Computed values

BaSrMg₂Ag₂ intermetallic (Fmm2) by r²SCAN → electronic density of states near the Fermi level (within about 0.4 eV) 0.618 states/eV per atom, BaMgAg–SrMgAg mixing energy (I4/mmm endmembers as reference) 1.015 meV per atom
Ba₂Pd₃In intermetallic (R3̄m), neutral Pd-on-In antisite defect (PdIn), 24-atom supercell by HSE06 → electronic density of states near the Fermi level (within about 0.4 eV) 0.345 states/eV per atom
V₂Al₃ intermetallic (C2/m) by r²SCAN → electronic density of states near the Fermi level (within about 0.4 eV) 0.412 states/eV per atom
Y3PBi2 (P-3m1), neutral Y vacancy (next to 3 Bi and 3 P), 24-atom cell by PBEsol → electronic density of states near the Fermi level (within about 0.4 eV) 0.389 states/eV per atom
Ti2W4CN5 (P3m1) by r2SCAN+SOC → electronic density of states near the Fermi level (within about 0.4 eV) 0.406 states/eV per atom
Nb₃WSi₂C₆ (P3m1), Si-site Al (AlSi) (site 1 of 2), 1-in-6 replacement by PBEsol → electronic density of states near the Fermi level (within about 0.4 eV) 0.427 states/eV per atom
Ti4WAl2C3 (R3m), neutral Al vacancy (next to 6 Al and 6 Ti), 40-atom cell by HSE06 → electronic density of states near the Fermi level (within about 0.4 eV) 0.316 states/eV per atom
δ-Al₃Ni₂, Ni-site Ge (GeNi), 1-in-12 replacement by HISS → electronic density of states near the Fermi level (within about 0.4 eV) 0.157 states/eV per atom